hydroxylated (101) face of α-cristobalite SiO<sub>2</sub> with 4.9 OH nm⁻² present as single silanols, band of the antisymmetric Mo-Cl stretch of Cl bonded to Mo (the higher in wavenumber of 2 such; one mode per cell) at the reacting site before the step O-MoCl4* + AlEt3 → O-MoEtCl3* + AlEt2Cl (earlier: MoCl5 binds at O-H and loses Cl as HCl), cell area 1.6 nm² by rev-vdW-DF2 (remark: such values missed their lab check in r2SCAN+rVV10) → harmonic vibrational wavenumber ν̃ 423 1/cm